{"formula": "Tl3LuCd4Zn6Mn2Sc2S18", "sg": "P-3m1", "xc": "r2SCAN", "shear modulus [GPa]": 26, "Young's modulus [GPa]": 67}
{"formula": "VMo", "sg": "Imma", "xc": "r2SCAN", "shear modulus [GPa]": 79, "Young's modulus [GPa]": 214}
{"formula": "manganese titanium nitride Mn3Ti8N12", "sg": "C2/m, no. 12", "xc": "PBEsol", "shear modulus [GPa]": 169, "Young's modulus [GPa]": 416}
{"formula": "(C6H16O3N2)Cl2·H2O", "sg": "P1, no. 1", "xc": "r²SCAN+rVV10", "shear modulus [GPa]": 8, "Young's modulus [GPa]": 21}
{"formula": "yttrium sesquibromide", "sg": "C2/m, no. 12", "xc": "r²SCAN+rVV10", "shear modulus [GPa]": 17, "Young's modulus [GPa]": 42}
{"formula": "ZrReO4", "sg": "I41md", "xc": "r2SCAN", "shear modulus [GPa]": 86, "Young's modulus [GPa]": 229}
{"formula": "iron indium vanadium oxide FeIn2VO6", "sg": "Pca2_1, no. 29", "xc": "r²SCAN+U", "shear modulus [GPa]": 75, "Young's modulus [GPa]": 198}
{"formula": "R8 germanium", "sg": "R-3, no. 148", "observed": "Ge (Fd-3m): shear modulus = 54.5 GPa (isotropic aggregate from single-crystal data), Young's modulus = 138 GPa", "xc": "r2SCAN", "shear modulus [GPa]": 53, "Young's modulus [GPa]": 125}